Simulation summary

At the r²SCAN+D3(BJ) level, SnZr₂S₃Se₃ (P3m1, trigonal) shows a calculated band gap of 0.85 eV.
At the GGA-PBEsol level, TlGa2Al3As6 (P3m1) shows a volume of 24.0 Å³/atom.
According to GGA-PBEsol, MnPb2 (I4/mcm) has a volume of 22.7 Å³/atom.
At the GGA-PBEsol level, TlGa3Al2Sb6 (P3m1) shows a bulk modulus of 49 GPa.
At the PET-MAD-S 1.6 (machine-learned potential) level, HgBiSbF₈ (Cm, monoclinic) shows a formation energy of -2.27 eV/atom.
At the GGA-PBEsol level, BaCdO2 (Pnma) (on the lattice of SrCdO2) shows a lowest optical phonon at the zone centre (negative if imaginary) of 63.89 cm⁻¹, a mean electronic relative permittivity of 5.299 and a long-wavelength refractive index (mean over directions) of 2.302.
According to r²SCAN, Ga4PAsSb2 (R3m) (at 4.5 GPa) has a lowest optical phonon at the zone centre (negative if imaginary) of 39.68 cm⁻¹.
According to PET-OMAD-S (machine-learned potential), ordered Mg₀.₄Cd₀.₆S₀.₄Se₀.₆ (R3m, rhombohedral) has a formation energy of -0.87 eV/atom.
According to PET-OMat-S (machine-learned potential), HfNi₆Sb (P4/mmm, tetragonal) has a bulk modulus of 172 GPa.
According to HSE06, Ni5Si (C2/m) has a magnetic moment of 0.54 μB/atom.
At the LDA level, Ga₄SnBi₂Se (I4̄2m, tetragonal) shows a formation energy of -0.09 eV/atom.
At the GGA-PBEsol level, MgHfRuCu (F4̄3m, cubic) shows a lowest optical phonon at the zone centre (negative if imaginary) of 146.3 cm⁻¹, an electron-phonon coupling constant λ of 0.413 and an electrons' mean free path at 300 K of 5.750 nm.